Simulation summary

DFT (PBEsol) run on zinc oxide (P6_3mc), wurtzite, uniaxial compression along [10-10], all other stress components relaxed finished: compressive Cauchy stress at a compressive strain of 0.8% = 0.90 GPa, compressive Cauchy stress at a compressive strain of 2% = 2.24 GPa, compressive Cauchy stress at a compressive strain of 4% = 4.28 GPa, compressive Cauchy stress at a compressive strain of 6% = 6.24 GPa, compressive Cauchy stress at a compressive strain of 8% = 7.87 GPa, compressive Cauchy stress at a compressive strain of 10% = 9.25 GPa